With r2SCAN+rVV10, we obtain for (2,4-dimethylpentadienyl)(ethylcyclopentadienyl)ruthenium adsorbed on Ru(0001), with a full layer of H in fcc hollows (coverage 0.99 per nm², intact) a min. nonbonded d(H···Ru), H in adsorbate, Ru in surface of 2.92 Å and a largest Δd(Ru-C) on adsorption of -0.025 Å.